DFT results

HSE06 hybrid DFT predicts that CsVOF4 [P4] has a calculated Eg of 5.33 eV.
HSE06 hybrid DFT gives Rb6HgS4 [P63mc] a calculated Eg of 2.55 eV.
HSE06 hybrid DFT predicts that CeHg3Se2F6 [P-3m1] has a calculated Eg of 3.38 eV.
r2SCAN meta-GGA gives LiNbOF₄ [C2] a calculated Eg of 5.07 eV.